Computed values

hybrid DFT (HSE06) predicts that the (Ti_Hf–O_i) defect complex in m-HfO2 (charge -1, spin 1/2, about C1 symmetry, nucleus: Hf with 7 O at 2.05 to 2.25 Å, 3.16 Å from the atom with the most spin) (remark: this charge is never the stable one; the isotropic part lacks core polarization) has an isotropic component of the ¹⁷⁷Hf hyperfine tensor of -10.7 MHz and a ¹⁷⁷Hf anisotropic hyperfine parameter b (A∥ = a + 2b) of -0.40 MHz.